Calculations on Zn₃Te₂Se in Cc, no. 9 with r2SCAN+rVV10 yield a vibrational contribution to the free energy at 50 K of 24 meV atom⁻¹, a vibrational contribution to the free energy at 100 K of 19 meV atom⁻¹, a vibrational contribution to the free energy at 200 K of -5 meV atom⁻¹, a vibrational contribution to the free energy at 298 K of -40 meV atom⁻¹, a vibrational contribution to the free energy at 600 K of -192 meV atom⁻¹ and a vibrational contribution to the free energy at 1000 K of -453 meV atom⁻¹.

Calculations on Li5NBr2 in Immm with r²SCAN yield a vibrational contribution to the free energy at 50 K of 54 meV atom⁻¹, a vibrational contribution to the free energy at 100 K of 51 meV atom⁻¹, a vibrational contribution to the free energy at 200 K of 37 meV atom⁻¹, a vibrational contribution to the free energy at 298 K of 15 meV atom⁻¹, a vibrational contribution to the free energy at 600 K of -91 meV atom⁻¹ and a vibrational contribution to the free energy at 1000 K of -289 meV atom⁻¹.

With r²SCAN, we obtain for AgScZrS4 in Imma a vibrational contribution to the free energy at 50 K of 37 meV atom⁻¹, a vibrational contribution to the free energy at 100 K of 34 meV atom⁻¹, a vibrational contribution to the free energy at 200 K of 17 meV atom⁻¹, a vibrational contribution to the free energy at 298 K of -10 meV atom⁻¹, a vibrational contribution to the free energy at 600 K of -135 meV atom⁻¹ and a vibrational contribution to the free energy at 1000 K of -358 meV atom⁻¹.

With r2SCAN+U, we obtain for Ba₂ZrVO₆ in I4/mmm, no. 139 a vibrational contribution to the free energy at 50 K of 56 meV atom⁻¹, a vibrational contribution to the free energy at 100 K of 54 meV atom⁻¹, a vibrational contribution to the free energy at 200 K of 43 meV atom⁻¹, a vibrational contribution to the free energy at 298 K of 24 meV atom⁻¹, a vibrational contribution to the free energy at 600 K of -73 meV atom⁻¹ and a vibrational contribution to the free energy at 1000 K of -259 meV atom⁻¹.

With r²SCAN, we obtain for Ag₂GaBSe₄ in I4̄, no. 82 a vibrational contribution to the free energy at 50 K of 33 meV atom⁻¹, a vibrational contribution to the free energy at 100 K of 27 meV atom⁻¹, a vibrational contribution to the free energy at 200 K of 4 meV atom⁻¹, a vibrational contribution to the free energy at 298 K of -29 meV atom⁻¹, a vibrational contribution to the free energy at 600 K of -173 meV atom⁻¹ and a vibrational contribution to the free energy at 1000 K of -422 meV atom⁻¹.

With r2SCAN+rVV10, we obtain for Rb₅TlCl₆ in C2/m, no. 12 a vibrational contribution to the free energy at 50 K of 16 meV atom⁻¹, a vibrational contribution to the free energy at 100 K of 7 meV atom⁻¹, a vibrational contribution to the free energy at 200 K of -25 meV atom⁻¹, a vibrational contribution to the free energy at 298 K of -69 meV atom⁻¹, a vibrational contribution to the free energy at 600 K of -249 meV atom⁻¹ and a vibrational contribution to the free energy at 1000 K of -548 meV atom⁻¹.

With r²SCAN, we obtain for K2SrV4O12 in P4/nbm a vibrational contribution to the free energy at 50 K of 68 meV atom⁻¹, a vibrational contribution to the free energy at 100 K of 66 meV atom⁻¹, a vibrational contribution to the free energy at 200 K of 53 meV atom⁻¹, a vibrational contribution to the free energy at 298 K of 33 meV atom⁻¹, a vibrational contribution to the free energy at 600 K of -65 meV atom⁻¹ and a vibrational contribution to the free energy at 1000 K of -250 meV atom⁻¹.

With r²SCAN, we obtain for TaPt₃ in Pmmn, no. 59 a vibrational contribution to the free energy at 50 K of 22 meV atom⁻¹, a vibrational contribution to the free energy at 100 K of 17 meV atom⁻¹, a vibrational contribution to the free energy at 200 K of -7 meV atom⁻¹, a vibrational contribution to the free energy at 298 K of -43 meV atom⁻¹, a vibrational contribution to the free energy at 600 K of -197 meV atom⁻¹ and a vibrational contribution to the free energy at 1000 K of -461 meV atom⁻¹.

Calculations on Zr2N2S in P-3m1 with r²SCAN yield a vibrational contribution to the free energy at 50 K of 64 meV atom⁻¹, a vibrational contribution to the free energy at 100 K of 63 meV atom⁻¹, a vibrational contribution to the free energy at 200 K of 54 meV atom⁻¹, a vibrational contribution to the free energy at 298 K of 38 meV atom⁻¹, a vibrational contribution to the free energy at 600 K of -49 meV atom⁻¹ and a vibrational contribution to the free energy at 1000 K of -220 meV atom⁻¹.

Calculations on Zn₃P₂S₈ in P4̄n2, no. 118 with r²SCAN yield a vibrational contribution to the free energy at 50 K of 47 meV atom⁻¹, a vibrational contribution to the free energy at 100 K of 44 meV atom⁻¹, a vibrational contribution to the free energy at 200 K of 29 meV atom⁻¹, a vibrational contribution to the free energy at 298 K of 6 meV atom⁻¹, a vibrational contribution to the free energy at 600 K of -107 meV atom⁻¹ and a vibrational contribution to the free energy at 1000 K of -314 meV atom⁻¹.

With r²SCAN, we obtain for MgBeSn₂P₄ in I4̄, no. 82 a vibrational contribution to the free energy at 50 K of 49 meV atom⁻¹, a vibrational contribution to the free energy at 100 K of 46 meV atom⁻¹, a vibrational contribution to the free energy at 200 K of 33 meV atom⁻¹, a vibrational contribution to the free energy at 298 K of 12 meV atom⁻¹, a vibrational contribution to the free energy at 600 K of -95 meV atom⁻¹ and a vibrational contribution to the free energy at 1000 K of -293 meV atom⁻¹.

Calculations on LiAlB₁₄ in Imma, no. 74 with r²SCAN yield a vibrational contribution to the free energy at 50 K of 121 meV atom⁻¹, a vibrational contribution to the free energy at 100 K of 121 meV atom⁻¹, a vibrational contribution to the free energy at 200 K of 119 meV atom⁻¹, a vibrational contribution to the free energy at 298 K of 113 meV atom⁻¹, a vibrational contribution to the free energy at 600 K of 70 meV atom⁻¹ and a vibrational contribution to the free energy at 1000 K of -34 meV atom⁻¹.

With r²SCAN, we obtain for Sr3AlHO4 in I4/mcm a vibrational contribution to the free energy at 50 K of 68 meV atom⁻¹, a vibrational contribution to the free energy at 100 K of 66 meV atom⁻¹, a vibrational contribution to the free energy at 200 K of 55 meV atom⁻¹, a vibrational contribution to the free energy at 298 K of 35 meV atom⁻¹, a vibrational contribution to the free energy at 600 K of -59 meV atom⁻¹ and a vibrational contribution to the free energy at 1000 K of -238 meV atom⁻¹.

With r2SCAN+U, we obtain for MnZr(BO3)2 in R-3 a vibrational contribution to the free energy at 50 K of 96 meV atom⁻¹, a vibrational contribution to the free energy at 100 K of 95 meV atom⁻¹, a vibrational contribution to the free energy at 200 K of 88 meV atom⁻¹, a vibrational contribution to the free energy at 298 K of 75 meV atom⁻¹, a vibrational contribution to the free energy at 600 K of 6 meV atom⁻¹ and a vibrational contribution to the free energy at 1000 K of -138 meV atom⁻¹.

With r²SCAN, we obtain for La₃NiAlS₇ in P6₃, no. 173 a vibrational contribution to the free energy at 50 K of 37 meV atom⁻¹, a vibrational contribution to the free energy at 100 K of 33 meV atom⁻¹, a vibrational contribution to the free energy at 200 K of 16 meV atom⁻¹, a vibrational contribution to the free energy at 298 K of -11 meV atom⁻¹, a vibrational contribution to the free energy at 600 K of -136 meV atom⁻¹ and a vibrational contribution to the free energy at 1000 K of -360 meV atom⁻¹.

Calculations on Ba4Co3NbO12 in P1 with r2SCAN+U yield a vibrational contribution to the free energy at 50 K of 62 meV atom⁻¹, a vibrational contribution to the free energy at 100 K of 60 meV atom⁻¹, a vibrational contribution to the free energy at 200 K of 50 meV atom⁻¹, a vibrational contribution to the free energy at 298 K of 32 meV atom⁻¹, a vibrational contribution to the free energy at 600 K of -60 meV atom⁻¹ and a vibrational contribution to the free energy at 1000 K of -237 meV atom⁻¹.